DFT results

Formula	System	Method	Remark	Result
adsorption system of CCl4 on hydroxylated Al2O3(0001) (α phase), 15.3 bridging OH nm^-2	associative (non-dissociative) adsorption at 0.73 nm⁻²	r2SCAN+rVV10	-	E_def,surf 0.00 eV; molecular deformation energy on adsorption 0.01 eV; interaction energy of adsorbate and substrate frozen in their adsorbed geometries -0.44 eV; nonlocal correlation contribution to the adsorption energy (dispersion) -0.29 eV; adsorption ΔZPE 0.01 eV; ω_max of the adsorbate (harmonic) 745 1/cm
SiMe3(NHSiMe3) adsorbed on bare monoclinic HfO2(-111)	associative (non-dissociative) adsorption at 0.76 nm⁻²	r2SCAN+rVV10	at best metastable, as a reacted form is lower in r2SCAN+rVV10	E_def,surf 0.31 eV; molecular deformation energy on adsorption 0.58 eV; interaction energy of adsorbate and substrate frozen in their adsorbed geometries -2.38 eV; nonlocal correlation contribution to the adsorption energy (dispersion) -0.80 eV
Me2O adsorbed on α-cristobalite SiO2(101) with 4.9 single silanols per nm²	associative (non-dissociative) adsorption at 0.61 nm⁻²	r2SCAN+rVV10	-	E_def,surf 0.17 eV; molecular deformation energy on adsorption 0.02 eV; interaction energy of adsorbate and substrate frozen in their adsorbed geometries -0.87 eV; nonlocal correlation contribution to the adsorption energy (dispersion) -0.18 eV